Computed values

crystalline GaAlAs2 (P-4m2) with 6.8×10²⁰ cm⁻³ of S impurities at 3.12% As-site occupancy, ordered alloy, neutral dopants in a periodic supercell, undoped r2SCAN lattice parameters, without SOC by LAK on r²SCAN geometries (remark: the same calculation in HSE06 missed its lab check) => calculated change in the band gap (undoped host with as many electrons in jellium) -0.003 eV
amorphous In-Ga-Zn oxide (In:Ga:Zn = 10:1:1), In atom (with a share of the trapped electrons; neighbours O at 2.08, 2.09 and 2.24 Å; nearest metal In at 2.92 Å; 1.36 Å from the defect) at an O vacancy (charge 0; the missing O was bonded to 4 In; nearest metals In at 1.4 Å, In at 2.1 Å, In at 2.2 Å, In at 2.5 Å and In at 3.8 Å) by r2SCAN (remark: not checked against measurements; a learned potential made the glass; it may ionize in a larger cell; with the core hole its sign may differ) => initial-state In 1s binding-energy shift (relative to its element's mean in the defect-free film) 0.37 eV, initial-state In 1s binding-energy shift (relative to the same atom without the defect) 0.42 eV
dissociation of [Sb(HO2)(OH)5]⁻ into [Sb(O2)(OH)5]²⁻ and H⁺ in water, ligand, in any protonation state: peroxide by LC-ωPBE-D3(BJ)/SMD//B3LYP-D4 with no outer waters and a literature proton hydration energy (remark: the same calculation in ωB97M-V/SMD missed its lab check; the method's mean absolute error on like measurements is 4.1 log units) => pKa at 25 °C 20.6
free-standing single-layer hexagonal BN, one impact of a neutral 5 eV F atom, θ = 0°, impact point 0.1 Å from the uppermost B atom, impact parameter 0.10 Å to a top-level B and 1.38 Å to a top-level N, T_s = 0 K, depth positive below the highest host atom, negative above by r²SCAN molecular dynamics (remark: one trajectory, not a mean) => distance from the projectile to its nearest atom (at 1.2 fs) 3.06 Å, distance from the projectile to its nearest atom (at 9.7 fs) 2.42 Å, distance from the projectile to its nearest atom (at 18 fs) 1.72 Å, distance from the projectile to its nearest atom (at 26.5 fs) 1.07 Å, distance from the projectile to its nearest atom (at 32.4 fs) 1.48 Å, distance from the projectile to its nearest atom (at 54.7 fs) 2.59 Å
an N dangling bond (backed by two Si and one Ga) with added F near the interface of Si3N4 on the polar faces of GaN, 1.4 Å into the amorphous Si3N4 from interface 1, the Ga face, (0001), of GaN against Si3N4 by HSE06 (remark: one site in one model; the site was built around H, so may be tight; a lower structure may be missing; not checked against measurements) => binding energy (positive if bound) relative to a free F atom (Fermi level at mid-gap of GaN) 1.22 eV, binding energy (positive if bound) relative to a free F atom (Fermi level at the CBM of GaN) -0.39 eV
SnF4 surface with (001) orientation, reaction Sn* + 4 F* + H2O(g) → Sn vacancy + SnF3(OH)(g) + HF(g) at a top Sn atom (originally bonded to 6 F), lateral cell area of 1.65 nm² by r²SCAN+rVV10 (remark: this method missed its lab check on which materials etch) => overall reaction energy per atom removed 4.78 eV
4 layers of GaSe stacked AbbA BccB CbbC BccB (anion sites in capitals), stacking sequence read from the bottom up, capital letters denote anions by rev-vdW-DF2 (remark: not checked against measurements) => mean electrostatic potential at layer 2's atoms minus layer 1's (from the bottom) -13.8 mV, mean electrostatic potential at layer 3's atoms minus layer 2's (from the bottom) -0.3 mV, mean electrostatic potential at layer 4's atoms minus layer 3's (from the bottom) -11.4 mV
the aqueous oxidation of the Si-P bond of SiH2(OH)-PH2 (a cluster model of phosphorus-doped silicon) by peracetic acid with HF, 3 further explicit waters, etchant at 1 mol/L, its parts already together, multistep oxidation by ωB97M-V/SMD//B3LYP-D4 (remark: this method missed its lab check; a lower path may exist) => Gibbs energy barrier at 25 °C (largest rise from the reactants or any minimum reached first) 89.7 kJ/mol, log10 of the Eyring rate per bond in s⁻¹ (25 °C, 1 mol/L of preassociated etchant) -2.9
gaseous Mo(NH3), name: amminemolybdenum by r²SCAN-D4//ωB97X-D3(BJ) (remark: not checked against measurements; a ground state's spin is unsure) => adiabatic electron affinity (the anion is in loosely held pieces) 0.29 eV
wurtzite GaN (space group P63mc), As on N's site next to Fe on Ga's site, charge +2, spin 5/2, about Cs symmetry, nucleus: N with 1 Fe at 1.91 Å and 3 Ga at 1.95 to 1.99 Å, 1.91 Å from the atom with the most spin, mean of 2 alike by PBEsol on HSE06 geometries (remark: a state with opposed spins is lower; not HSE06's ground state; not a gapped ground state in this method) => isotropic ¹⁴N hyperfine coupling a 2.80 MHz, axial ¹⁴N hyperfine coupling b (A∥ = a + 2b) 0.59 MHz, quadrupole coupling eQVzz/h of ¹⁴N 0.59 MHz, net spin on the atom (in its Voronoi cell) 0.207 electrons
adsorbate-free Cu (100) facet, Si atom (bonded to 3 C and Cl) of intact adsorbed SiMe3Cl, θ = 0.99 nm⁻² by PBEsol ΔSCF on r²SCAN+rVV10 geometries (remark: its lab check passed, but had no case like this; the hole is probably overscreened in this small cell) => core-level Si 2p3/2 binding energy (from the Fermi level, calibrated to one measured line) 101.45 eV
aqueous-phase [B(H3SiO4)2(OH)], trigonal planar, singlet, ligand bound by 2 O, protonated at O ×6; ligand, in any protonation state: silicate by B3LYP-D4/C-PCM with no outer waters => highest harmonic wavenumber 3813 cm-1
HfZrO4 (space group Pc), Sr on Hf's site next to Y on Zr's site, polar orthorhombic phase, Hf and Zr in alternate (001) planes, charge -1, atom: O with 1 O at 1.49 Å, 1 Hf at 2.08 Å, 1 Y at 2.24 Å and 1 Sr at 2.64 Å, 2.2 Å from the defect by HSE06 ΔSCF on r²SCAN geometries (remark: such values missed their lab check) => core-level O 1s binding-energy shift (relative to the same site in the perfect crystal) 2.99 eV, core-level O 1s binding-energy shift (relative to the mean over O's sites in the perfect crystal) 2.75 eV
TiN (space group Fm-3m), V on Ti's site, rich limits set by the pure elements or spontaneous vacancies, ignoring other compounds by r2SCAN (remark: not checked against measurements) => solution energy (Ti-rich, V from bulk V) 0.42 eV, solution energy (N-rich, V from bulk V) -1.80 eV
interstitial O2 molecule in a-GaZnO with Ga:Zn = 1:1, adjacent to a void, where the 0 charge state is a spin-triplet O2 molecule with one O coordinated to Zn at 2.33 Å and the other to no cation by HISS (remark: a learned potential made the glass; not checked against measurements, and a related check on crystals missed; one site in one model) => transition level below conduction band (0/-1) 1.99 eV
amorphous In-Ga mixed oxide with a molar In-to-Ga ratio of 1:1, Ga atom (bonded to 5 O; 2.52 Å from the defect) at interstitial H (charge +1; as a hydroxyl; nearest metals In at 2.5 Å, Ga at 2.5 Å, Ga at 2.7 Å, Ga at 3.1 Å and Ga at 3.1 Å) by r2SCAN (remark: such values missed their lab check; a learned potential made the glass; includes a lasting rearrangement of the glass) => quadrupole coupling C_Q of ⁷¹Ga -13.3 MHz, field-gradient asymmetry η 0.44
aqueous cleavage of the Si-Si bond of Si(OSiH3)2(SiH3)-SiH3 (a cluster model of silicon under its native oxide) by F⁻, extra explicit waters: 3, etchant: 1 M, mechanism: associative by r²SCAN-D4/SMD//B3LYP-D4 (remark: this method missed its lab check; the change with temperature is unreliable; B3LYP-D4 and ωB97M-V disagree, so the saddle may be misplaced) => log10 of the Eyring rate per bond in s⁻¹ (80 °C, 1 mol/L of etchant) 2.5
reaction Ru(C6H6)(chd)* → Ru(cyclo[CH2CHCHCHCHCH])(C6H6)* + H* on Ru(0001), chd: 1,3-cyclohexadiene by harmonic transition-state theory on optB88-vdW//rev-vdW-DF2 (remark: the same calculation in rev-vdW-DF2 missed its lab check on barriers; an adsorbate's ring lies on the surface, and has nearly left its metal) => log10 of the backward rate constant in s⁻¹ (300 °C, per site at unit coverages) -17.3
diamond(100)-(2×1) with each dimer atom capped by one H, etch step (*C)2(*CH)CH + NF2(g) → (*C)2(*CH)C• + NHF2(g) (NF2• taking H), periodic slab with a lateral area of 1.01 nm² by transition-state theory on r²SCAN+rVV10 (remark: this method missed its lab check on barriers; semilocal DFT tends to lower or remove radicals' barriers; the products lie above the transition state) => log10 of the rate of crossing the barrier in s⁻¹ (from the gas at 1 Torr, per free site, 25 °C) -11.1, log10 of the rate of crossing the barrier in s⁻¹ (from the gas at 1 Torr, per free site, 250 °C) -5.3, log10 of the rate of crossing the barrier in s⁻¹ (from the gas at 1 Torr, per free site, 600 °C) -2.0, log10 of the rate constant of crossing the barrier in s⁻¹ (from the adsorbed state, 25 °C) -3.1
gas-phase proton-transfer reaction Nb(NH2)3F2 + NH3 → Nb(NH2)4F + HF by PBE0-D3(BJ)//ωB97X-D3(BJ) (remark: the same calculation in ωB97M-V missed its lab check on transition metals' reaction enthalpies) => reaction enthalpy at 298 K 97.6 kJ/mol
hydroxylated α-Al2O3(0001) surface with 15.3 bridging OH groups per nm², band of the bend of OH bonded to two Al (2 modes per cell) at the reacting site after the step O-H* + O-SiMe2(NMe2)* → (O)2SiMe2* + HNMe2 (earlier: SiMe2(NMe2)2 binds at O-H and loses NMe2 as HNMe2), lateral cell size 1.4 nm² by rev-vdW-DF2 (remark: such values missed their lab check in r2SCAN+rVV10; the product may have lower forms; less sure, as it couples to atoms that were held) => harmonic wavenumber (intensity-weighted mean) 782 cm-1
GaInZnO4 (space group R3m), In-site Mn, ordered approximant, 1e20 defects/cc, each with charge +1 and 3 unpaired e⁻, excl. free-carrier scattering, directional avg. by PBEsol (partly with r²SCAN force constants) + T-matrix and Boltzmann transport (remark: the same calculation in r2SCAN missed its lab check on dopants that give free carriers; the defect's scattering is probably a little low; leaves out scattering by the defect's spin or reorientation; the change in the bonds probably reaches beyond the atoms calculated; the real, disordered material conducts heat much less well) => lattice thermal conductivity at 300 K (free paths limited by boundaries to 20 nm) 4.96 W/(m K), lattice thermal conductivity at 300 K (free paths limited by boundaries to 100 nm) 8.57 W/(m K), lattice thermal conductivity at 300 K (free paths limited by boundaries to 1000 nm) 14.4 W/(m K)
diffusion of the interstitial H along the Σ9 (221)[1-10] symmetric tilt grain boundary in CsCl-type RuAl by r2SCAN (remark: not checked against measurements) => migration barrier (along [1-10]) 0.42 eV, migration barrier (along [11-4]) 0.71 eV, migration barrier in the easiest direction minus the bulk's 0.23 eV, migration barrier in the easiest direction minus the bulk's, plus the segregation energy -0.22 eV
Nb(110) (clean surface), ordered monolayer of the phosphonic acid C6H7O3P (R-PO(OH)2 → RPO3H* + ½ H2, R = phenyl), 5.21 molecules/nm², 2 per cell by r²SCAN+rVV10 on rev-vdW-DF2 geometries (remark: not checked against measurements; a packing that reacted further is lower, so the layer may not last) => reaction energy per molecule (from the uncoated surface and the gas, negative if favourable) -3.09 eV
zinc blende AlAs, diffusion of interstitial Ru, path: the lowest for long-range travel, charge 0 by PBEsol (remark: not checked against measurements) => lowest principal value of the saddle's elastic dipole less the ground state's orientation average (positive if it expands the crystal) 1.0 eV, middle principal value of the saddle's elastic dipole less the ground state's orientation average (positive if it expands the crystal) 4.8 eV, highest principal value of the saddle's elastic dipole less the ground state's orientation average (positive if it expands the crystal) 5.4 eV
reactant complex (RC) of the protolysis Al(CH3)2Cl(g) + CH3CH2OH(g) → Al(CH3CH2O)(CH3)2(g) + HCl(g), total electron spin 0 by ωB97X-D3(BJ) => H-Cl distance (bond that the reaction forms) 3.58 Å, H-Cl Mayer bond order (bond that the reaction forms) 0.00
hydroxylated monoclinic HfO2(-111), with 2.3 terminal OH and 2.3 bridging OH per nm², band of the O-H stretch of hydrogen-bonded OH bonded to two Hf (the higher in wavenumber of 2 such; one mode per cell) at the reacting site after the step O-H* + Si(nPr)Cl3 → O-Si(nPr)Cl2* + HCl, 1.3 nm² cell by PBEsol (remark: not checked against measurements; the product may have lower forms; rough, from few k-points) => infrared intensity (per cell, summed over both in-plane directions) 1600 km/mol
H at an interstitial site in amorphous In-Ga-Sn oxide (In:Ga:Sn = 4:1:1 at. ratio) by HSE06 (relaxed in HSE06) (remark: a learned potential made the glass; probably too shallow; leaves out levels buried in the valence band) => standard deviation over sites of the filled Kohn-Sham level of H (charge -1) 0.17 eV
solid Cr(C7H5F3)(CO)3 (C7H5F3 has SMILES FC(F)(F)c1ccccc1), P21/c phase, molecular solid, 4 formula units in each primitive cell by rev-vdW-DF2 => mean Cr-C bond length 2.085 Å, shortest intermolecular O-H contact 2.34 Å, shortest intermolecular O-C contact 3.01 Å, shortest intermolecular F-H contact 2.43 Å, shortest intermolecular Cr-F contact 4.06 Å
AlCl3 on Al/Sc-terminated Al3Sc(111) with 8.6 preadsorbed Cl atoms/nm², simulation cell of 1.16 nm² in the surface plane by RPBE//rev-vdW-DF2 (remark: the same calculation in rev-vdW-DF2 missed its lab check on clean surfaces; an adsorbed state may be short-lived; it binds differently on the clean surface) => change in adsorption energy from the clean surface (positive if weaker) 1.09 eV
amorphous Ga-Zn mixed oxide with a molar Ga-to-Zn ratio of 1:2, H atom (of a hydroxyl; nearest O at 0.999 and 1.72 Å; its O has Ga at 1.89 Å (which has 4 O), Zn at 2.03 Å (4 O)) at interstitial H (charge +1; as a hydroxyl; nearest metals Ga at 2.4 Å, Zn at 2.4 Å, Zn at 2.5 Å, Zn at 2.9 Å and Zn at 3.0 Å) by r2SCAN (remark: such values missed their lab check, which had only other elements; a learned potential made the glass; includes a lasting rearrangement of the glass) => quadrupole coupling C_Q of ²H 0.197 MHz, field-gradient asymmetry η 0.12
amorphous In-Zn mixed oxide with a molar In-to-Zn ratio of 1:1, O atom (bonded to 1 In and 3 Zn; 3.02 Å from the defect) at an O vacancy (charge 0; the missing O was bonded to 1 In and 2 Zn; nearest metals Zn at 1.4 Å, Zn at 1.7 Å, In at 1.9 Å, Zn at 3.4 Å and Zn at 3.5 Å) by HSE06 on r²SCAN geometries (remark: such values missed their lab check; a learned potential made the glass) => quadrupole coupling C_Q of ¹⁷O -2.23 MHz